Simulation summary

According to DFT-PBEsol, AgTaO3 (R-3c) (+0.75% uniaxial strain along [0001]) has a hole effective mass (harmonic mean over directions) of 1.605 m_0, an energy difference ΔE with respect to the unstrained lattice of 0.304 meV atom⁻¹ and a uniaxial stress σ (positive in tension) of 1.210 GPa.

According to PBE+D3(BJ), ordered W$_{0.5}$Mo$_{0.5}$S$_{2}$ (Cm) (-3.6% biaxial strain in the (100) plane, other dimensions held) has a hole effective mass (harmonic mean over directions) of 0.808 m_0, an energy difference ΔE with respect to the unstrained lattice of 46.14 meV atom⁻¹ and a ⟨σ$_{∥}$⟩ (tension positive) of -12.57 GPa.

At the PBE+D3(BJ) level, zinc-blende gallium(III) phosphide shows a hole effective mass (harmonic mean over directions) of 0.214 m_0. When it is measured, the hole mass is 0.6 m_e (weighted average).

According to DFT-r2SCAN, ordered Hf$_{0.5}$Ti$_{0.5}$O$_{2}$ (P-42$_{1}$m) (+1% uniaxial strain along [100]) has a hole effective mass (harmonic mean over directions) of 2.439 m_0.